DFT results

Cl₂ on clean Cu(100), coverage 0.99 per nm², reacted: split into 2 × Cl (on Cu), 1 Cl-Cl bond opened by vdW-DF2 -> min. d(Cl–Cu), adsorbate Cl to surface Cu 2.61 Å